| Formula | Symmetry | System | Method | Nearest-neighbour Zr–S distance, charge state +2 [Å] | off-center distance of the Zr dopant, charge state +2 [Å] | Nearest-neighbour Zr–S distance, charge state +1 [Å] | off-center distance of the Zr dopant, charge state +1 [Å] | Nearest-neighbour Zr–S distance, charge state 0 [Å] | off-center distance of the Zr dopant, charge state 0 [Å] |
|---|---|---|---|---|---|---|---|---|---|
| zinc-blende ZnS | F-43m | Zr on Zn's site | DD-RSH-CAM | 2.41 | 0.08 | 2.46 | 0.06 | 2.49 | 0.00 |